Calculated properties

r²SCAN+rVV10 gives the noncentrosymmetric orthorhombic Pca2₁ polymorph of HfO2 ((011)-oriented film, -3% biaxial strain) an effective coordination of Hf atoms of 6.8, a mean interatomic distance from Hf to its bonded neighbors of 2.111 Å, an effective coordination of O atoms of 3.4 and a mean interatomic distance from O to its bonded neighbors of 2.110 Å.
r²SCAN+rVV10 predicts that antipolar o-Hf0.5Zr0.5O2 (Pbca) (no applied stress, one SQS realization with cell contents Hf16Zr16O64) has an effective coordination of Hf atoms of 6.9, a mean interatomic distance from Hf to its bonded neighbors of 2.136 Å, an effective coordination of Zr atoms of 6.8, a mean interatomic distance from Zr to its bonded neighbors of 2.148 Å, an effective coordination of O atoms of 3.5 and a mean interatomic distance from O to its bonded neighbors of 2.140 Å.
r²SCAN+rVV10 predicts that orthorhombic (oIII, Pca2_1) HfO2 with 1.56% of its oxygen sites left vacant without charge compensation ((001) film, ε_biaxial = +2%, Hf32O63 per cell) has an effective coordination of Hf atoms of 6.6, a mean interatomic distance from Hf to its bonded neighbors of 2.143 Å, an effective coordination of O atoms of 3.4 and a mean interatomic distance from O to its bonded neighbors of 2.143 Å.